DFT results

Formula	Space group	System	Functional	Result
rock-salt TaC	Fm-3m	Ag substituting for Ta, 1 in 27	HSE03	electronic density of states near the Fermi level (within about 0.4 eV) 0.243 states/eV per atom
TaVB4 (11-20)	P6/mmm, no. 191	film thickness 9.1 Å	HSE12s	electronic density of states near the Fermi level (within about 0.2 eV) 0.256 states/eV per atom